Computed values

| compound | space group | case | functional | result |
|---|---|---|---|---|
| Al2GaIn3As6 | C222, no. 21 | - | MS0 | hole conductivity effective mass (directional harmonic mean) 0.132 m₀ |
| NaK2NF6 | Fm-3m, no. 225 | - | evGW0+BSE | lowest direct exciton binding energy 2.499 eV; E_opt (first bright exciton) 4.319 eV; real part of the complex refractive index at 589 nm with excitonic effects 1.685 |
| MnNF | Pmn2_1, no. 31 | 8 GPa | LDA | net magnetization 0.00 Bohr magnetons per atom |
| GaIn7Te3Se5 | P3m1, no. 156 | 4.5 GPa | HSE06+D3 | theoretical minimum direct band gap 0.870 eV |
| InZr2N MAX phase | - | - | AM05 | density of states N(E) averaged over approximately EF ± 0.2 eV 0.398 states/eV per atom |
| LiEuBi | P63/mmc | on the lattice of LiBaBi | LDA (VWN) | theoretical Eg 0.00 eV |
| ZnRu3Hf8 | P4/mmm, no. 123 | - | r2SCAN | density of states N(E) averaged over approximately EF ± 0.4 eV 0.799 states/eV per atom; Voigt–Reuss–Hill shear modulus 76.31 GPa; E_VRH 194.8 GPa; C11 277.7 GPa; C12 79.07 GPa; C13 99.16 GPa |
| Co3Hf2Y2 | R-3m, no. 166 | - | TM | density of states N(E) averaged over approximately EF ± 0.2 eV 0.608 states/eV per atom |